We ran r2SCAN meta-GGA on the (010) facet of orthorhombic LaAu in #63 (film 17.0 angstroms in thickness) and found that its electronic DOS in a window of about ±0.2 eV centered on the Fermi energy is 0.827 states/eV per atom.